Simulation summary

crystal, case, method, remark, result
a free-standing (011) film of 3 cation layers cut from non-polar orthorhombic (Pbcn) HfO2, "indexed on a 4.9 × 5.7 × 5.2 Å cell, bare", one-shot HSE06 on r2SCAN+rVV10 orbitals and geometries, not checked against measurements; it may have no barrier to the lower form; only metastable; the k-mesh can miss a band edge, "χ (from bulk CBM, face with higher E_vac) 1.29 eV; electron affinity from the bulk CBM at the surface with the lower vacuum level 1.15 eV"
α-cristobalite SiO2(101) surface with 4.9 single silanol groups per nm², "band of the Si-O stretch of OH bonded to Si (mixed with the motion of the slab's own bonds; bend of OH bonded to Si; 7 modes per cell) at the reacting site after the step O-H* + RuCpEt(CO)2 → O-Ru(C5H5)(CO)2* + C2H6, in-plane cell area of 1.6 nm²", r2SCAN+rVV10, such values missed their lab check in r2SCAN+rVV10; the product may have lower forms, harmonic vibrational frequency (intensity-weighted average) 923 1/cm; harmonic vibrational frequency upon H-to-D isotopic substitution 893 1/cm